Formula  Case  Method  eQV_zz/h at the ⁷⁵As nucleus [MHz]  Spin density integrated over the atom's Voronoi cell [electrons]
gallium arsenide  C<sub>i</sub>, charge +1, spin 1/2, about C2v symmetry, nucleus: As with 4 Ga at 2.43 to 2.46 Å, 5.55 Å from the atom with the most spin, mean of 4 alike  r2SCAN on HSE06 geometries  6.27  0.012